* LuPdGe [P6̄2m, hexagonal]: r²SCAN width of the photon-energy interval showing hyperbolic behaviour 0.00 eV, chroma C* 2, L* 70, CIELAB red–green component 0.00, b* 2, lowest plasma energy Ep over electric-field directions 3.35 eV
* ThRhSi [P6₃/mmc, hexagonal]: r²SCAN magnetization M 0.00 μB/atom